Computed values

crystal & case & method & remark & log10(r/s⁻¹) per free site from the gas at 1 Torr and 100 °C & log10(r/s⁻¹) per free site from the gas at 1 Torr and 200 °C & log10(r/s⁻¹) per free site from the gas at 1 Torr and 300 °C & log10(r/s⁻¹) per free site from the gas at 1 Torr and 400 °C & log10 of the rate constant (s⁻¹) for reaction from the adsorbed state at 100 °C & log10 of the rate constant (s⁻¹) for reaction from the adsorbed state at 200 °C \\
\hline
α-cristobalite SiO₂(101) with a single-silanol density of 4.9 nm⁻² & reaction O-Si(OEt)3* + H2O2 → O-Si(OEt)2(OOH)* + EtOH (co-reactant's ligand exchange; following O-H* + Si(OEt)4 → O-Si(OEt)3* + EtOH; the grafted Si is bonded to one O of the surface), lateral cell size 1.63 nm² & transition-state theory on HSE06-D3(BJ)//r2SCAN+rVV10 & r2SCAN+rVV10 missed its lab check on barriers; a lower path may exist & -8.0 & -6.1 & -4.8 & -3.9 & -4.1 & -0.7 \\